First-principles data

## Rh₂Au₃Zn₄ (112̄0) surface (space group #164), thickness t = 8.6 Å
DFT-PBEsol results
calculated energy band gap: 0.00 eV

## YNi2Zn (space group Pmma), (001) surface, 19.6 Å film
DFT-HSE06 results
calculated energy band gap: 0.00 eV

## Hf4AuC2P (space group P-6m2), (11-20) surface, 8.3 Å film
DFT-PBEsol results
calculated energy band gap: 0.00 eV

## MgZnGa (112̄0) surface (space group #187), thickness t = 10.8 Å
DFT-HSE06 results
calculated energy band gap: 0.00 eV

## SiGe3S4 (space group C2)
HSE06+D3 results
calculated energy band gap: 0.95 eV

## Sr2CaAg3 (space group P-3m1), (10-10) surface, 13.9 Å film
r²SCAN+SOC results
calculated energy band gap: 0.00 eV

## Sr₂NiCu, film, in (101̄0) orientation,, thickness ≈ 7 Å, indices referred to the ordered cell, Ag substituted for the outermost Cu
DFT-HSE06 results
calculated energy band gap: 0.00 eV

## Mg₂PbF₆ (space group #162)
DFT-HSE06 results
calculated energy band gap: 6.75 eV

## YAuO (100) surface (space group #129), thickness t = 3.8 Å
HISS+SOC results
calculated energy band gap: 2.71 eV

## Au₃Cu₂Zn₃ (101̄0) surface (space group #189), thickness t = 6.0 Å
DFT-HSE06 results
calculated energy band gap: 0.00 eV

## V₅Au (space group #65)
r²SCAN+SOC results
calculated energy band gap: 0.00 eV

## Mg2Pb2TeSSe2 (space group P-1)
DFT-HSE06 results
calculated energy band gap: 1.41 eV

## CaY4Pt5 (space group P4/mmm), (101) surface, 10.2 Å film
DFT-HSE06 results
calculated energy band gap: 0.00 eV

## HfCu2Si2 (space group I4/mmm), (100) surface, 3.7 Å film
DFT-HSE06 results
calculated energy band gap: 0.00 eV

## InSb₃Se₆ (010) surface (space group #11), thickness t = 8.2 Å
N12 results
calculated energy band gap: 1.09 eV

## NaAgC₂ (110) surface (space group #123), thickness t = 15.8 Å
DFT-HSE06 results
calculated energy band gap: 2.49 eV

## MgHfBi, film, in (100) orientation,, t_film ≈ 11 Å, surface ∥ parent {110}_tet, Hg replacing the outermost Mg
DFT-HSE06 results
calculated energy band gap: 0.00 eV

## Zn₂SSe (space group #122)
HSE12s results
calculated energy band gap: 2.94 eV

## Ca₂ZrO₄ (space group #55)
HSEsol results
calculated energy band gap: 5.43 eV

## NaO (space group Immm), (010) surface, 19.4 Å film
HISS results
calculated energy band gap: 3.85 eV

## SnGe₃ (001) surface (space group #63), H-terminated 4.2 Å slab
DFT-HSE06 results
calculated energy band gap: 2.31 eV

## lithium antimonate (LiSbO₃) (space group #167)
DFT-r2SCAN results
calculated energy band gap: 2.81 eV

## CrZn₄ (110) surface (space group #87), thickness t = 8.4 Å
PBEsol+DMFT results
calculated energy band gap: 0.00 eV

## WRuCu2Al6 (space group Amm2), (010) surface, 8.5 Å film
DFT-HSE06 results
calculated energy band gap: 0.00 eV